Formula	Space group	Functional	Remark	Mixing enthalpy with respect to C2/m Tl$_2$SnF$_2$Cl$_4$ and C2/m Tl$_2$SnF$_2$Br$_4$ [meV atom⁻¹]
Tl$_2$SnF$_2$BrCl$_3$	C2, no. 5	hybrid DFT (HSE06)	doubtful: it includes the strain energy of another functional's geometry	-0.138